{"compound": "Li diffusion along the Rh(111)/Al-terminated α-Al2O3(0001) coincidence interface", "system": "3:1 heterointerface supercell, azimuthal angle 30°, misfit strain of -2.2% and -2.2% accommodated in Al2O3", "method": "r²SCAN", "remark": "this method missed its lab check; an idealized interface; the cell's two interfaces act on each other across the thin layer", "activation enthalpy of diffusion in the [-101] direction, including any defect formation enthalpy [eV]": 1.16, "activation enthalpy of diffusion in the [1-21] direction, including any defect formation enthalpy [eV]": 1.16, "activation energy in the easiest direction minus the bulk value [eV]": -2.30, "segregation-corrected activation energy difference, Qgb + E_seg − Q_bulk (easiest direction) [eV]": -3.16}
{"compound": "a-In–Ga–Zn–O with cation ratio In:Ga:Zn = 3:2:1", "system": "O atom (neighbours Ga at 1.84 Å (which has 4 O), Ga at 1.86 Å (4 O), Zn at 2.13 Å (4 O), In at 2.62 Å (6 O)), melt-quench model no. 3, without defects", "method": "r2SCAN ΔSCF", "remark": "not checked against measurements; a learned potential made the glass", "O 1s core-level binding energy shift relative to the O average in the defect-free film [eV]": 0.53}
{"compound": "the reaction Co(CH2CHCH2)(CO)3* → Co(CO)3* + CH2CHCH2* on Co/Si-terminated CoSi(100) precovered with 14.1 Si per nm²", "system": "1.56 nm² cell", "method": "harmonic transition-state theory on rev-vdW-DF2", "remark": "this method missed its lab check on clean surfaces' barriers; the barrier may be far too high, as the path may not begin at the reactant's lowest pose; the surface itself rearranges; DFT didn't follow the whole path; may be too fast, as any rise to the separated fragments isn't counted", "log10 of the reaction probability per gas-surface collision at 300 °C": -6.9}
{"compound": "amorphous Ga-Zn-O with Ga:Zn = 2:1", "system": "O atom (bonded to 1 Ga and 2 Zn; 3.32 Å from the defect) at an O vacancy (charge +2; the missing O was bonded to 3 Ga; nearest metals Ga at 2.1 Å, Ga at 2.1 Å, Ga at 2.6 Å, Ga at 2.8 Å and Zn at 2.9 Å)", "method": "LAK on r2SCAN geometries", "remark": "such values missed their lab check; a learned potential made the glass", "¹⁷O NMR quadrupolar coupling parameter C_Q [MHz]": 3.12}